Q: What does GGA-PBE give for Hf2SnSiO8 in P-1?
A: The calculated bandgap is 2.9 eV.